First-principles data

GGA-PBEsol run on half-Heusler TiNiGe (F-43m) finished: calculated bandgap = 0.7 eV
WC run on monoclinic Tl3Ag2NaS6 (C2/m, No. 12) finished: average DOS within approximately ±0.4 eV of the Fermi level = 0.315 states/eV per atom
r²SCAN run on tetragonal SnAlPt5 (P4/mmm, No. 123), neutral antisite Sn on the Pt sublattice (11-fold site), 28-site supercell, all Δμ = 0 relative to the elemental phases finished: formation enthalpy = 0.1 eV
PET-OMat-S (machine-learned potential) run on tetragonal SnAg4Au4 (I4/mmm, No. 139) (remark: without LO-TO splitting) finished: highest-frequency Γ mode without LO–TO splitting = 133 cm-1
r²SCAN run on Mg3BN3 (P4/mmm), C substituting for B, 1 in 8 finished: substitution energy = 3.3 eV
GGA-PBEsol run on SnGa2Mn2, (0001) film, thickness ≈ 15 Å, indices referred to the ordered cell, Cd substituted for the outermost Ga finished: electron work function = 3.9 eV
GGA-PBEsol run on tetragonal AlPd2Pt (I4/mcm, No. 140), (101) surface, 11.1 Å thick layer finished: calculated bandgap = 0.0 eV
r²SCAN run on trigonal InTi2Ba3O9 (P-3m1, No. 164), neutral Ti-site vacancy, 30-atom host supercell finished: mean outward NN displacement Δr around the defect = 0.247 Å, largest displacement magnitude among host-lattice atoms = 0.387 Å
HSE run on Zn2Sr, (10-11) film, about 14 Å thick, with europium in place of the outermost strontium finished: average DOS within approximately ±0.2 eV of the Fermi level = 0.609 states/eV per atom, spin polarisation near the Fermi level = 3.68 %, maximum atom-resolved spin moment = 7.067 Bohr magnetons
SevenNet-0 (machine-learned potential) run on tetragonal Ni5Pt4 (I4/mmm, No. 139) finished: polycrystalline shear modulus in the Voigt-Reuss-Hill approximation = 70.76 GPa, E_Hill = 192.0 GPa, elastic stiffness c11 = 336.8 GPa, elastic stiffness c12 = 142.4 GPa, elastic stiffness c13 = 196.2 GPa, elastic stiffness c33 = 263.9 GPa
DFT-LDA run on monoclinic Sn3ZrS4Se4 (C2/m, No. 12), I on the S site (next to 2 Sn and 1 Zr), 1 out of 8 (remark: doubtful: it includes the strain energy of another functional's geometry) finished: substitution energy = -0.4 eV
r²SCAN run on tetragonal ZnSc2Y (P4mm, No. 99), neutral antisite Zn on the Sc sublattice (13-fold site), 32-site supercell, all Δμ = 0 relative to the elemental phases finished: formation enthalpy = 0.0 eV
GGA-PBEsol run on tetragonal CoNdAsO (P4/nmm, No. 129) finished: average volume per atom = 15 Å3/atom
r2SCAN-L run on monoclinic NbMoVS6 (Cm, No. 8), sheet, layer count 2 finished: average DOS within approximately ±0.2 eV of the Fermi level = 0.402 states/eV per atom
sX-LDA run on orthorhombic HgCdS2 (Pna21, No. 33), (100) surface, 3.6 Å thick layer finished: calculated minimum direct band gap = 2.093 eV
PBE0@PBE run on rhombohedral SbInSeTe2 (R3m, No. 160), sheet, layer count 2 finished: calculated bandgap = 1.3 eV